formula  system  functional  remark  C_Q(¹⁷O) [MHz]  η (EFG)
a-InGaZnO4 model prepared by cooling at 270 K/ps  O atom (neighbours Ga at 1.87 Å (which has 3 O), Zn at 2.04 Å (4 O), In at 2.18 Å (5 O), In at 2.29 Å (6 O); 3.25 Å from the defect) at an O vacancy (charge 0; the missing O was bonded to 1 In and 2 Ga; nearest metals Ga at 1.7 Å, In at 2.0 Å, Ga at 2.1 Å, Ga at 3.0 Å and Zn at 3.3 Å)  HSE06 on r2SCAN geometries  such values missed their lab check; a learned potential made the glass; the sign means little, as η is near 1  -2.75  0.94